{"compound": "AlTi₂B₂", "space_group": "P6̄m2, no. 187", "method": "DFT-r2SCAN", "ρ(300 K) [μΩ·cm]": 13.9}
{"compound": "Heusler LiNi2Ge", "space_group": "Fm-3m", "method": "DFT-r2SCAN", "ρ(300 K) [μΩ·cm]": 9.5}